Computed values

At the DFT (r2SCAN) level, a substitutional calcium impurity at the magnesium site (CaMg) in MnMgRb2F6 (space group Fm-3m) (1 out of 4) (remark: doubtful) shows a substitution energy of -0.63 eV.

According to DFT (r2SCAN), a neutral missing carbon atom (VC) (next to 3 Ta and 3 Ti) in Al2Ta5TiC4 (space group P-3m1) (48 atoms per supercell) has a mean outward shift of the defect site's first shell of neighbours of 0.055 Å and a largest shift of a host atom of 0.083 Å.

According to DFT-LDA, RbCuCl3 (space group C2/c) (remark: doubtful: the moment doesn't fit the electron count, so bands are partly filled on this k-mesh) has a largest spin moment on one atom of 0.392 μB.

According to DFT-LDA, the (10-10) surface of Hf2As (space group P-62m) (6.2 Å film) has a work function of 4.03 eV.

At the rMS-RPBEl level, a substitutional niobium impurity at the vanadium site (Nb_V) in A15 PdV3 (space group Pm-3n) (1 out of 24) shows a density of states within about 0.4 eV of the Fermi level of 1.278 states/eV per atom.

At the HISS level, a substitutional zinc impurity at the gold site (ZnAu) (next to 3 Au and 4 In) in Bi3In4Au3 (space group P3m1) (1 out of 9) shows a density of states within about 0.4 eV of the Fermi level of 0.323 states/eV per atom.

At the DFT (PBEsol) level, the (10-10) surface of RhMg2 (space group P-62m) (d_slab = 12.9 Å) shows a work function of 3.74 eV.

At the DFT (PBEsol) level, the (100) surface of FeLiCl4 (space group I-4) (d_slab = 8.4 Å) shows an ionization energy of 7.45 eV.

According to hybrid DFT (HSE06), the (100) surface of Be2RaP2 (space group I4/mmm) (d_slab = 7.5 Å) has an ionization energy of 4.40 eV.

According to r²SCAN+SOC, a neutral missing zinc atom (VZn) (13-fold site) in Zn3La2Ba (space group P4/mmm) (24 atoms per supercell) has a density of states within about 0.4 eV of the Fermi level of 0.894 states/eV per atom.

At the DFT (PBEsol) level, a (100) film of Y2Ge3N4O3 (about 8 Å thick (on the ordered crystal's own axes), with As for the outermost N) shows an ionization energy of 5.49 eV.

According to DFT (r2SCAN), W13NbTa2 (space group Amm2) has a volume of 16.3 Å³/atom.

At the optB86b-vdW level, a neutral missing antimony atom (VSb) in Li2NaSb (space group Fm-3m) (pure-element reservoirs, 32-atom supercell) (remark: doubtful: it includes the strain energy of another functional's geometry) shows a formation energy of 3.87 eV.

At the SOGGA11 level, ZnSnHfN (space group Cmcm) shows a calculated band gap of 0.00 eV.

At the DFT (PBEsol) level, the (001) surface of scheelite-type NdAsO4 (d_slab = 8.6 Å) shows a largest spin moment on one atom of 2.902 μB.

At the vdW-DF2 level, the (110) surface of Ga5AgMg4 (space group P4/mmm) (d_slab = 4.2 Å) (remark: doubtful) shows a density of states within about 0.2 eV of the Fermi level of 0.428 states/eV per atom.

According to rVV10, a 2D sheet of BiSrSe2F (space group P4/nmm) (1 ML) has a hole mass (harmonic mean over directions) of 0.143 m_e.

According to hybrid DFT (HSE06), a neutral missing titanium atom (VTi) (site 1 of 2) in Ti2ZrHfSi8 (space group Pmm2) (pure-element reservoirs, 48-atom supercell) (remark: doubtful: it includes the strain energy of another functional's geometry) has a formation energy of 3.20 eV.

At the TM level, the (100) surface of CuCsBr3 (space group I4/mmm) (d_slab = 14.6 Å) (remark: doubtful: it includes the strain energy of another functional's geometry) shows a surface energy of 0.20 J/m2.

According to rev-vdW-DF2, AlFe2MnNb2 (space group Cmcm) (remark: doubtful: it includes the strain energy of another functional's geometry) has a formation energy of -0.27 eV/atom.

According to MACE-MPA-0 (machine-learned potential), Au6Ag5Ge (space group C2/m) has a shear modulus (Hill average) of 17.95 GPa, a Young's modulus (Hill average) of 50.80 GPa, a Poisson's ratio (Hill average) of 0.415, a longitudinal speed of sound in a polycrystal of 3.000 km/s, a transverse speed of sound in a polycrystal of 1.142 km/s and an elastic Debye temperature of 147.1 K.

According to PET-OMat-S (machine-learned potential), neutral antisite arsenic on the manganese sublattice (AsMn) in Ru2MnAs (space group P4/mmm) (pure-element reservoirs, 32-atom supercell) has a formation energy of 0.35 eV.

At the GAM level, Ge substituting for Ta in TaVO5 (space group Pnma) (1 in 4) shows a calculated widest gap near the Fermi level of 2.251 eV and a calculated gap between filled and empty levels of 0.000 eV.

According to MS-PBEl, a substitutional bismuth impurity at the tin site (BiSn) (site 2 of 3) in Sn4AgPt3La2 (space group P-4m2) (1 out of 16) (remark: doubtful: it includes the strain energy of another functional's geometry) has a substitution energy of 0.96 eV.

According to DFT (r2SCAN), Ni2Co4WTi (space group Pmm2) has a density of states within about 0.4 eV of the Fermi level of 0.499 states/eV per atom, a spin polarisation near the Fermi level of -51.27 % and a largest spin moment on one atom of 0.923 μB.

At the PET-OMat-S (machine-learned potential) level, a neutral rhenium self-interstitial (Re_i) in ReAcMgO6 (space group P312) (pure-element reservoirs, 27-atom supercell) shows a formation energy of 2.27 eV.

According to optB86b-vdW, a substitutional tellurium impurity at the antimony site (TeSb) (site 2 of 2) in Al2Ga2As3Sb (space group Cm) (1 out of 6) (remark: doubtful: it includes the strain energy of another functional's geometry) has a substitution energy of 0.23 eV.

According to v2-sregTM, ZnCu2Pt6 (space group Fmmm) has a density of states within about 0.4 eV of the Fermi level of 0.868 states/eV per atom.

According to DFT (PBEsol), antiperovskite InCo3N has a density of states within about 0.4 eV of the Fermi level of 0.787 states/eV per atom, a spin polarisation near the Fermi level of -36.13 % and a largest spin moment on one atom of 0.852 μB.

At the hybrid DFT (HSE06) level, a (11-20) surface slab of ScLaSe2 (around 12 Å in thickness, indices relative to the ordered structure's axes) shows a calculated band gap of 0.00 eV.

At the DFT (r2SCAN) level, Hg4S3Te (space group Pmn2_1) shows a formation energy of -0.18 eV/atom.

According to DFT (PBEsol), the (010) surface of CrCu2Na2Te4 (space group C2/m) (d_slab = 5.9 Å) has a work function of 4.08 eV.